Computed values

[DFT (r2SCAN)] Sc2PdCu2 [I4/mmm, no. 139]: Drude plasma frequency calculated with r2SCAN = 4.48 eV, electrical resistivity of a square nanowire 8 nm wide at 300 K (r2SCAN) = 17.0 μΩ·cm, ρ_ph(77 K) from Ziman's formula with r2SCAN = 2.46 μΩ·cm, Drude relaxation time at 300 K = 17.1 fs, phonon-limited (1/ρ)(dρ/dT) at T = 300 K from r2SCAN = 0.358 % per K, resistivity anisotropy ρ_max/ρ_min (r2SCAN) = 2.51
[r²SCAN+U] Ra4MnTiO8 [Cmmm]: formation energy from the elements = -2.8 eV/atom
[DFT (r2SCAN)] La2MgPtO6 [P21/c, no. 14]: κ_L along the highest-κ direction at 300 K (r2SCAN, BTE) = 5.52 W/(m·K)
[DFT (r2SCAN)] Fe4CoAl2 [R-3m, no. 166]: formation energy from the elements = -0.2 eV/atom
[Boltzmann equation in the hybrid HSE06, with Sr's mass set to 40.1] Sr2Sb2O7 [Imma, no. 74], temperature: 300, mass of: Sr, mass: 40.1: proportion of lattice thermal conductivity due to interband phonon tunnelling at 300 K (Boltzmann transport, HSE06, modified mass for one element) = 10.71 %, four-phonon scattering fraction for heat-carrying phonons at 300 K (BTE, HSE06, one element's mass changed) = 13.7 %, MFP above which phonons carry half of the heat at 300 K (HSE06 Boltzmann transport, mass of one element altered) = 42.2 nm, HSE06 phonon BTE thermal conductivity in the a direction at 300 K with a modified mass for one atomic species = 5.38 W/(m·K), lattice thermal conductivity along the b axis at 300 K from the Boltzmann transport equation in HSE06 with the atomic mass of one element changed = 5.95 W/(m·K), HSE06 phonon thermal conductivity in the c direction at 300 K from the Boltzmann transport equation with the mass of one atomic species changed = 4.55 W/(m·K)
[DFT (r2SCAN)] (116)-oriented Ca2Pt7HgP3 surface [I-4m2, no. 119]: E_surf = 1.0 J/m^2
[r²SCAN+rVV10] NaLa3Te4 [I4/mmm]: net magnetization = 0.0 μB per atom
[hybrid DFT (HSE06)] SrIn2O4 [Fd-3m, no. 227]: calculated VBM–CBM gap = 3.3 eV [observed: SrIn2O4 (tunnel structure, Pnma): band gap 3.6 eV]
[DFT (PBEsol)] V3Cr2B6 [Cmmm, no. 65]: mean atomic volume = 8 A^3/atom
[r²SCAN+rVV10] Nb3SBr4Cl3 [P3m1, no. 156]: formation energy from the elements = -1.4 eV/atom
[Boltzmann equation in r²SCAN, with Zn's mass set to 14] ZnCN2 [I-42d], temperature: 300, grain: 20, mass of: Zn, mass: 14.0: κ_l,avg (300 K, BTE, r2SCAN, mass of one element modified) = 7.98 W/(m·K), lattice thermal conductivity along the most conductive direction at 300 K (BTE, r2SCAN, atomic mass of one element changed) = 9.29 W/(m·K), lattice thermal conductivity along the least conductive direction at 300 K (BTE, r2SCAN, one element's atomic mass modified) = 7.32 W/(m·K), r2SCAN-BTE phonon thermal conductivity anisotropy factor (highest/lowest direction) at 300 K after changing the atomic mass of one element = 1.27, direction-averaged κ_L at 300 K without isotope scattering (r2SCAN phonon BTE, modified atomic mass for one element) = 8.01 W/(m·K), mean relative phonon linewidth at 300 K (BTE, r2SCAN, one element's mass changed) = 1.54 %
[r²SCAN+rVV10] (31-2)-oriented La5N4Cl surface [C2/m, no. 12]: E_surf = 0.8 J/m^2
[DFT (r2SCAN)] MgNi5As2 [Immm]: net magnetization = 0.0 μB per atom
[r²SCAN with independent particles and HSE06's gap] CdZn4Se5 [I-4m2, no. 119]: variation of the optical absorption onset with polarisation = 0.07 eV, independent-particle electronic dielectric constant = 6.12
[DFT (r2SCAN)] LiGaS2 [Pna21]: calculated minimum direct energy gap = 3.66 eV [observed: band gap 4.15 eV]
[r²SCAN's bands fitted to HSE06's (with spin-orbit coupling)] Cu2CdSiTe2Se2 [Fmm2, no. 42]: HSE06+SOC band gap of the bands used = 1.05 eV
[DFT (r2SCAN)] MnCo5Ga4 [P4/mmm, no. 123]: volumetric mass density = 8.92 g/cm³, decomposition energy ΔE_d (compound minus competing phases) = 13 meV per atom, cohesive energy of the solid = 4.02 eV/atom, D(E_F) = 0.35 per eV per atom
[r²SCAN+U] Cu6Mn9O20 [P-1]: volumetric mass density = 5.45 g/cm³, decomposition energy ΔE_d (compound minus competing phases) = 23 meV per atom
[DFT (r2SCAN)] MnNi6Ge [Fm-3m]: net magnetization = 0.8 μB per atom
[PBE0] K2SrP4O12 [I-4]: low-frequency dielectric constant = 6
[hybrid DFT (HSE06)] LiBe4P3 [R-3m, no. 166]: mean atomic volume = 13 A^3/atom
[DFT (r2SCAN)] BaLaRh4 [F-43m, no. 216]: volumetric mass density = 9.85 g/cm³, decomposition energy ΔE_d (compound minus competing phases) = 10 meV per atom, cohesive energy of the solid = 5.06 eV/atom, D(E_F) = 0.74 per eV per atom
[r²SCAN, from the Fermi surface] Mo2OsB2 [Pnnm, no. 58]: average plasma frequency = 3.77 eV
[DFT (r2SCAN)] NbAu [Cmme, no. 67]: mean atomic volume = 18 A^3/atom